When TaPtS4 in P2/m is calculated with rSCAN (remark: doubtful: it includes the strain energy of another functional's geometry), the formation energy is -0.7 eV/atom. We ran LDA on In5PAs2Sb2 in Cm and found that its formation energy is -0.2 eV/atom. We ran r2SCAN on hexagonal MoReSe4 in #187 (remark: doubtful: it includes the strain energy of another functional's geometry) and found that its formation energy is -0.4 eV/atom. We ran SevenNet-l3i5 (machine-learned potential) on orthorhombic CaPbZr2O6 in #25 and found that its formation energy is -2.8 eV/atom. When tetragonal BaSrTi2O6 in #99 is calculated with PW91 (remark: doubtful: it includes the strain energy of another functional's geometry), the formation energy is -3.1 eV/atom. When SiSn in I-4m2 is calculated with LDA, the formation energy is 0.3 eV/atom. When monoclinic PtAgCu2 in #3 is calculated with MACE-MPA-0 (machine-learned potential), the formation energy is 0.0 eV/atom. When orthorhombic Co8Ge3Si in #25 is calculated with PBEsol, the formation energy is -0.2 eV/atom.